Simulation summary

| Compound | Symmetry | System | Functional | Remark | Result |
|---|---|---|---|---|---|
| Ge1 O4 Sn1 | P-42<sub>1</sub>m | (100)-oriented surface, 9.2-Å-thick slab | HSE06@PBE | - | calculated band gap 3.34 eV |
| Cr2 Ni1 Se4 | Fd-3m | - | RPBE | doubtful: it includes the strain energy of another functional's geometry | formation energy -0.41 eV/atom |